Task: estimate the PBEsol+D3 result for cubic Al3InN4 (No. 221) (remark: doubtful: it includes the strain energy of another functional's geometry).
Answer: alloy formation enthalpy from the Fm-3m parent compounds AlN and InN 238.0 meV/atom